First-principles data

At the rev-vdW-DF2 level, an overlayer of N(CH3)2 on Si-terminated C54-phase TiSi2(111) (1.36 nm² cell) (remark: the surface itself rearranges) shows a work function at a coverage of 5.9 per nm² of 3.27 eV and an average net Bader charge on each adsorbate at 5.9 nm^-2 of -0.76 e. According to r2SCAN+rVV10, the reaction 1/2 Cl2(g) → Cl(surface) on initially clean Al(100) after adsorption of 6.3 Cl atoms per nm² (1.27 nm² cell) (remark: this method missed its lab check; a rebuilt layer, which a real surface needn't reach) has an integral reaction energy at this coverage, averaged from zero coverage of -2.39 eV and a ΔEr averaged over the coverage interval starting at 3.1 nm⁻² and ending at this coverage of -2.42 eV. At the scalar-relativistic CCSD(T) level, the isolated neutral Mo–W diatomic system (lowest electronic state found, head-on collision, by centre-of-mass energy) (remark: not checked against measurements; lacks spin-orbit coupling, which matters here) shows a distance of closest approach at 1 eV of 1.624 Å. At the DFT-r2SCAN level, a Ge_Hf center in HfSiO4 (space group I41/amd, tetragonal) (charge -2, atom: Ge with 8 O at 2.23 to 2.46 Å, part of the defect) shows a ground-state Bader charge of Ge of 1.50 e. At the r2SCAN-D4//ωB97X-D3(BJ) level, H atom loss from gaseous TaH4 to form TaH3 (remark: not checked against measurements) shows a bond dissociation energy (BDE) at 0 K of 2.94 eV. According to optB88-vdW//rev-vdW-DF2, CHCHCHC adsorbed on the Al/Ir termination of IrAl(110) (remark: the same calculation in rev-vdW-DF2 missed its lab check) has a formation energy relative to CH4(g) and H2(g) of 4.86 eV. According to r2SCAN+rVV10//rev-vdW-DF2, the reaction cyclo[CH(SiH2)CHCHCHCH]* → (Cp)* + SiH2* on Si-terminated tetragonal MoSi2(112) (remark: not checked against measurements; the surface itself rearranges) has a reaction energy at infinite separation of the adsorbed species of 0.28 eV. At the RPBE ΔSCF on r2SCAN+rVV10 geometries level, a Mo atom (bonded to 2 O and 2 Cl, and to Ni of the surface) of intact adsorbed MoO2Cl2 on bare, unpassivated (110) NiAl (coverage 1.08 per nm²) (remark: not checked against measurements; less sure for a transition metal in a compound) shows a work-function-corrected Mo 3d5/2 BE shift (adsorbate-free surface Φ added) relative to Mo coordinated by 2 O and 2 Cl in gas-phase MoO2Cl2 of -5.43 eV. At the r2SCAN+rVV10 level, Re grown pseudomorphically on Ta(110) (remark: this method missed its lab check on wetting) shows an energy cost per film atom of growing monolayer 1 from strain-free bulk metal (negative when wetting is favoured) of 0.06 eV, a ΔE per atom for adding monolayer 2 from unstrained bulk metal of 0.65 eV, a ΔE per atom for adding monolayer 3 from unstrained bulk metal of 0.12 eV, a change in surface energy on adding the first monolayer, relative to the bulk metal of 0.12 J/m2, an Eb per atom at 1 ML vs. free atoms (positive = bound) of 7.90 eV and an energy cost per atom of placing the first monolayer in the second layer, with the substrate's top layer above it of -0.45 eV. According to ωB97M-V/SMD//B3LYP-D4 with no outer waters, the reaction [Fe(H2O)6]²⁺ + C3H3N2⁻ ⇌ [Fe(C3H4N2)(OH)(H2O)4]⁺ + H2O in aqueous solution (ligand, in any protonation state: imidazole) (remark: this method missed its lab check; the method's mean absolute error on like measurements is 8.1 log units) has a log₁₀ K_bind (25 °C) of 10.8 and a standard Gibbs free energy of reaction at 25 °C of -61.6 kJ mol⁻¹. According to scalar-relativistic MP2, an isolated pair of neutral Se and Lu atoms (lowest electronic state found, relative to the separate atoms) (remark: not checked against measurements) has a V(r = 2 Å) of -2.615 eV and a V(r = 2.2 Å) of -4.343 eV. At the r2SCAN+rVV10 level, the reaction [C5H4N]* + MoCl5 → Cl* + [C5H4N]MoCl4* at a full inhibitor layer of pyridine (bound by pyridine → C5H4N* + ½ H2; 4.5 per nm²) on pristine (100) surface of TiN (1.78 nm² cell) (remark: not checked against measurements; a structure isn't fully relaxed; from a constrained structure, not a true saddle) shows a ΔE‡ relative to the separated reactants of 1.12 eV. According to r2SCAN+rVV10, butanal adsorbed on bare W(110) (coverage 0.88 per nm², intact) (remark: this method missed its lab check) has an electronic adsorption energy ΔE_ads, exothermic negative of -2.76 eV. According to DFT-r2SCAN, 2D SnSe (monolayer, SnS prototype) (at +4% strain along the armchair axis with the other axis held, in a form with the cell's two metals shifted opposite ways, on the polar form's lattice) (remark: not checked against measurements) has an energy relative to the polar phase of 111.35 meV per 4-atom cell. At the RPBE//r2SCAN+rVV10 level, the reaction BH3(g) → BH2* + H* (dissociative adsorption; BH2 goes to the As atom and H to the Si atom) at the two atoms of one dimer (bare Si and bare As) on clean Si(001) 2×1 (2.36 nm² cell) (remark: r2SCAN+rVV10 missed its lab check on barriers; a barrierless path may exist; a higher saddle may lie on the way; other bonds change too; the saddle may be that of another motion) shows an activation energy of the reverse reaction of 0.66 eV. According to scalar-relativistic r2SCAN, the isolated neutral Mg–Hf diatomic system (lowest electronic state found, spin-unrestricted) has a total spin squared ⟨S²⟩ at an interatomic distance of 2 Å of 6.02, a total spin squared ⟨S²⟩ at an interatomic distance of 2.2 Å of 6.02, a total spin squared ⟨S²⟩ at an interatomic distance of 2.4 Å of 2.48, a total spin squared ⟨S²⟩ at an interatomic distance of 2.6 Å of 2.35 and a total spin squared ⟨S²⟩ at an interatomic distance of 2.8 Å of 2.25. According to ωB97M-V//ωB97X-D3(BJ), the gas-phase dissociative ionization e⁻ + tBuNH2 → (CH3)2CNH2⁺ + CH3 + 2 e⁻ (parent molecule: tert-butylamine) has a thermochemical threshold Eth(0 K) of 8.65 eV. According to LAK on r2SCAN geometries, an In atom (neighbours O at 2.05, 2.15, 2.17, 2.17 and 2.25 Å; nearest metal Ga at 3.09 Å; 4.56 Å from the defect) at an O vacancy (charge +1; the missing O was bonded to 2 In and 1 Ga; nearest metals Ga at 2.0 Å, In at 2.3 Å, In at 2.7 Å, Zn at 3.6 Å and Ga at 3.8 Å) in a-InGaZnO (In:Ga:Zn = 10:1:1) (remark: not checked against measurements; a learned potential made the glass; the isotropic part lacks core polarization; this form is never the stable one in HSE06) has a ¹¹⁵In Fermi contact hyperfine coupling of 153 MHz, a principal ¹¹⁵In hyperfine coupling constant of least magnitude of 151 MHz, a principal value of A(¹¹⁵In) with the second-largest magnitude of 152 MHz and a ¹¹⁵In hyperfine coupling tensor principal component (largest in magnitude) of 157 MHz. At the ωB97M-V/SMD//B3LYP-D4 level, Sn-N scission by HCl at an oxidized Sn nitride surface (aqueous, cluster model Sn(OH)3-NHSn(OH)3) (3 further explicit waters, etchant at 1 mol/L, its parts already together, a path on which the metal first binds the new group) (remark: this method missed its lab check; the metal has fewer neighbors than in many solids, so may react far more easily than its film; the metal may hold too few waters; ωB97M-V's barriers on metals are below measured ones; forms with a further bridge, which can be much lower, were left out) shows a gas-phase electronic energy term in the Gibbs free energy barrier ΔG‡ at 25 °C of 58.8 kJ mol⁻¹, an implicit solvation contribution to the free energy barrier at 25 °C of -0.3 kJ mol⁻¹, a ΔZPVE term in ΔG‡ (25 °C) of -5.4 kJ mol⁻¹, a thermal enthalpy contribution to the Gibbs free energy of activation at 25 °C of 0.6 kJ mol⁻¹ and a ΔG‡ − ΔH‡ at 25 °C (entropic term, −TΔS‡) of -1.8 kJ mol⁻¹. According to r2SCAN with HSE06 band edges, a C_N center in AlN (remark: such peaks were too low in GaN; this method missed its lab check on levels) has an emission peak energy for radiative electron capture in charge state 0 of 3.08 eV. At the DFT-r2SCAN level, an O atom (bonded to 3 In and 1 Ga; 2.52 Å from the defect) at an O vacancy holding two H (charge 0; as two H on metals; the missing O was bonded to 1 In and 2 Ga; nearest metals Ga at 1.9 Å, Ga at 2.0 Å, In at 2.2 Å, In at 3.5 Å and Ga at 3.7 Å) in amorphous indium gallium oxide with an atomic In:Ga ratio of 1:1 (remark: such values missed their lab check; a learned potential made the glass) shows a ¹⁷O C_Q of 3.09 MHz and a quadrupolar asymmetry of 0.57. According to DFT-r2SCAN, a Zn atom (bonded to 5 O; 3.88 Å from the defect) at an O vacancy (charge +2; the missing O was bonded to 2 In, 1 Ga and 1 Zn; nearest metals Ga at 2.2 Å, In at 2.3 Å, In at 2.6 Å, Zn at 3.7 Å and Zn at 3.7 Å) in low-density a-InGaZnO4 (ρ = 5.53 g/cm³) (remark: such values missed their lab check; a learned potential made the glass; includes a lasting rearrangement of the glass) has a C_Q(⁶⁷Zn) of -21.1 MHz and a quadrupolar asymmetry of 0.64. According to ωB97M-V//ωB97X-D3(BJ), the gas-phase dissociative electron attachment e⁻ + MoCl3(NEtMe) → MoCl3⁻ + NEtMe (remark: not checked against measurements) has a thermochemical threshold Eth(0 K) of 0.28 eV. According to rev-vdW-DF2, the reaction Ru(cyclo[CCHCHCHCHCH])(chd)* → Ru(chd)* + cyclo[CCHCHCHCHCH]* on Ru(0001) precovered with 7.5 CO per nm² (1.59 nm² cell, chd: 1,3-cyclohexadiene) (remark: this method puts whole depositions too far uphill) has a reaction energy at infinite separation of the adsorbed species of 0.24 eV. At the ωB97M-V//PBE0-D3(BJ) level, the gas-phase reaction Nb(CH3)3Cl2 → Nb(CH3)2Cl2 + CH3 (remark: not checked against measurements) shows a molar enthalpy of reaction at 298 K of 188.7 kJ mol⁻¹. At the ωB97X-D3(BJ) level, the product adduct in the gas-phase ligand-exchange reaction of SiHCl3 with AlH3 to give SiH2Cl2 and AlH2Cl (singlet) shows a relative entropy at 298 K and 1 bar (vs. separated reactants) of -125.4 J/(mol K), an additional inter-reactant Cl–Al bond distance of 2.50 Å, a Mayer bond order of the additional Cl–Al bond between the two reactants of 0.37 and a net charge of the first reactant fragment from Hirshfeld population analysis of 0.02 e. At the ωB97M-V//ωB97X-D3(BJ) level, RhCl2⁺ formation from gas-phase RhOCl2 (e⁻ + RhOCl2 → RhCl2⁺ + O + 2e⁻) (remark: not checked against measurements; a ground state's spin is unsure) shows a thermochemical threshold Eth(0 K) of 13.46 eV. According to ωB97M-V//ωB97X-D3(BJ), the gas-phase dissociation GaMe3(AsH3)⁺ → GaMe3 + AsH3⁺ (remark: not checked against measurements) has a ΔE of dissociation at 0 K of 1.86 eV. According to transition-state theory on optB88-vdW//r2SCAN+rVV10, MoCl5 adsorbed on a full inhibitor layer of pivalic acid (bound by tBuCOOH + NH2* → C5H9O2* + NH3; 3.4 per nm²) on amorphous Si3N4 with 4.3 NH2 and 4.3 NH per nm² (1.16 nm² cell, gas at 10 Pa) (remark: not checked against measurements; one patch of a glass that a learned potential made; the slab has a lower form; with estimated vibrations) has a base-10 logarithm of the equilibrium fractional coverage of the intact adsorbate at 400 °C, without reactions of -8.3. According to r2SCAN+rVV10, a 5-layer stack of MoS2 in AbA BcB CbC BcB CbC stacking (sites lettered from the bottom, anions in capitals) (remark: not checked against measurements) has a conduction band minimum at K relative to the top vacuum level of -4.439 eV, a projected weight of the lowest-energy conduction band state on layer 1 from the bottom of 100 %, a projected weight of the lowest-energy conduction band state on layer 2 from the bottom of 0.00 %, a projected weight of the lowest-energy conduction band state on layer 3 from the bottom of 0.00 %, a projected weight of the lowest-energy conduction band state on layer 4 from the bottom of 0.00 % and a projected weight of the lowest-energy conduction band state on layer 5 from the bottom of 0.00 %. According to ωB97M-V//ωB97X-D3(BJ), the gas-phase dissociation SiMe2(iBu)⁺ → SiMe2 + iBu⁺ (rearranged) (remark: not checked against measurements) has a ΔE of dissociation at 0 K of 3.02 eV. According to DFT-HSE06, a Ru_Hf center in monoclinic HfO2 (space group P21/c, monoclinic) (charge 0, spin 1, about C1 symmetry, nucleus: O with 1 Ru at 1.92 Å and 2 Hf at 2.07 to 2.16 Å, 1.92 Å from the atom with the most spin) has a ¹⁷O A-tensor eigenvalue of smallest magnitude of -1.83 MHz, a ¹⁷O A-tensor eigenvalue of intermediate magnitude of 6.80 MHz, a principal component of A(¹⁷O) with the largest absolute value of -16.5 MHz and a core contribution to the ¹⁷O Fermi contact term of 6.07 MHz.